Calculations on Ti2VAl in Fm-3m, no. 225 with r2SCAN meta-GGA yield a per-atom electron population of the occupied Ti(3d) states of 3.0, an occupied Ti 3d band centre relative to E_F of -1.56 eV, a per-atom electron population of the occupied V(3d) states of 3.8, an occupied V 3d band centre relative to E_F of -1.75 eV, a per-atom electron population of the occupied Al(3p) states of 2.7 and an occupied Al 3p band centre relative to E_F of -2.60 eV. Calculations on InVMo2O8 in P-3m1, no. 164 with r2SCAN+U yield an enthalpy of formation of -1.9 eV per atom. Calculations on CuAu3Zn in C2/c with r2SCAN meta-GGA yield a density of states at the Fermi energy including spin-orbit interaction of 0.26 per eV per atom. With r2SCAN+rVV10, we obtain for C19H13ClN2O2 in P-1, no. 2 an effective hole mass at 7 degrees from the direction perpendicular to the a–c plane of 10 m_0 and a m_h at 5° to [100] of 34 m_0. Calculations on Pd5Bi2Se2 in C2/m, no. 12 with r2SCAN meta-GGA yield a reflectance at 450 nm of 54 %, a reflectance at 550 nm of 57 %, a reflectance at 633 nm of 58 % and a reflectance at 650 nm of 58 %. Calculations on C15H15AsMoO3Si in P-1, no. 2 with r2SCAN+rVV10 yield a per-atom electron population of the occupied O(2p) states of 4.5 and an occupied O 2p band centre relative to the VBM of -6.10 eV. Calculations on Rb2NaNpO4 in P2/m with r2SCAN+U yield a magnetization M of 0.2 μB per atom. Calculations on ordered BaAu2Ge1.5Si0.5 in P-4m2, no. 115 with r2SCAN meta-GGA yield an enthalpy of formation of -0.5 eV per atom. With r2SCAN meta-GGA, we obtain for Sr2PdSi2 in C2/m, no. 12 a 11 component of the elastic stiffness tensor in Voigt notation of 73.5 GPa, a 12 component of the elastic stiffness tensor in Voigt notation of 42.0 GPa, a 13 component of the elastic stiffness tensor in Voigt notation of 33.0 GPa, a 22 component of the elastic stiffness tensor in Voigt notation of 84.9 GPa, a 23 component of the elastic stiffness tensor in Voigt notation of 45.1 GPa and a 33 component of the elastic stiffness tensor in Voigt notation of 101 GPa. With r2SCAN+U, we obtain for Cs2TlUCl8 in P2/m, no. 10 an enthalpy of formation of -1.8 eV per atom. With r2SCAN+U, we obtain for Cs2CaMnF6 in Fm-3m an E_VBM − E_VBM(opposite spin) of 2.71 eV and a CBM offset between the two spin channels of 0.43 eV. With r2SCAN meta-GGA, we obtain for RbAs4F13 in I-4, no. 82 a conduction-band effective mass parallel to the ab plane of 2.0 m_0 and an electron effective mass along c of 8.9 m_0.